Simulation summary

- LaF3(0001), top La atom (originally bonded to 9 F) carrying 1 acac (the surface has 1 F fewer), 1.33 nm² cell: r²SCAN+rVV10 q$_{Bader}$(La) 2.37 e, total Bader charge of the ligands -0.72 e, outward displacement of the La atom -0.05 Å, shortest La–surface bond length 2.39 Å, residual coordination number of the La atom to the surface 8